Simulation summary

| crystal | space group | theory | direction-averaged μe at room temperature [cm² V⁻¹ s⁻¹] | μe,ab (300 K) [cm² V⁻¹ s⁻¹] | electron mobility μe in the c direction at room temperature [cm² V⁻¹ s⁻¹] | directionally averaged hole mobility at room temperature [cm² V⁻¹ s⁻¹] | hole mobility within the (001) plane at room temperature [cm² V⁻¹ s⁻¹] | hole mobility along the c axis at room temperature [cm² V⁻¹ s⁻¹] |
|---|---|---|---|---|---|---|---|---|
| trigonal ordered Sc0.5In0.5N | P3m1 | PBEsol on HSE06 bands + SOC | 622.0 | 762.1 | 341.8 | 16.76 | 25.03 | 0.211 |